We ran r2SCAN+D3(BJ)-ATM on the (100) facet of ZrPd₂Al₅ (I4/mmm, No. 139) (6.1-Å-thick slab) (remark: doubtful) and found that its density of states within about 0.2 eV of the Fermi level is 0.457 states/eV per atom.

We ran PBEsol on the (100) facet of NiAg₂Cu₄ (I4mm, No. 107) (4.1-Å-thick slab) (remark: doubtful) and found that its density of states within about 0.2 eV of the Fermi level is 0.584 states/eV per atom and its spin polarisation near the Fermi level is -32.81 %.

We ran r2SCAN+SOC on the (110) surface of CaMgAuIn (C2/m) (4.1 Å film) (remark: doubtful) and found that its density of states within about 0.2 eV of the Fermi level is 0.699 states/eV per atom.

We ran LDA on the (11-20) facet of LaYGeSe (R3m, No. 160) (8.4-Å-thick slab) and found that its density of states within about 0.2 eV of the Fermi level is 0.558 states/eV per atom.

We ran PBEsol on the (100) facet of V₄Co₅ (I4/mmm, No. 139) (7.6-Å-thick slab) and found that its density of states within about 0.2 eV of the Fermi level is 1.202 states/eV per atom.

We ran MS0 on Hf₂NbMoC₄ (R3m, No. 160) and found that its density of states within about 0.2 eV of the Fermi level is 0.301 states/eV per atom.

When the (100) facet of Au₂Ag (Cmcm, No. 63) (10.2-Å-thick slab) is calculated with HSE06, the density of states within about 0.2 eV of the Fermi level is 0.237 states/eV per atom.

We ran HSE06 on the (010) facet of Hf₂TiN (Immm, No. 71) (6.1-Å-thick slab) and found that its density of states within about 0.2 eV of the Fermi level is 0.499 states/eV per atom.